Calculated properties

PBEsol predicts that Al3NiRhRu (space group P4mm) (remark: doubtful) has an intraband plasma frequency ω_p (E ∥ c) of 3.865 eV.